Simulation summary

At the RPBE level, In2AlP2As(11-20) (space group P3m1) (6.1 Å film) (remark: doubtful: it includes the strain energy of another functional's geometry) shows a surface energy of 0.49 J/m2.